According to DD-PBE0 on HSE06 geometries, the C<sub>Si</sub>-S<sub>Si</sub> associate in Si (charge +1, spin 1/2, about C3v symmetry, nucleus: Si with 4 Si at 2.35 to 2.36 Å, 5.53 Å from the atom with the most spin, mean of 3 alike) (remark: sensitive to the k-mesh; rough, as it's sensitive to the k-mesh; the isotropic part lacks core polarization) has an isotropic part of the ²⁹Si hyperfine tensor of -7.21 MHz and a silicon-29 dipolar hyperfine coupling constant (A∥ − A<sub>iso</sub>)/2 of -1.85 MHz.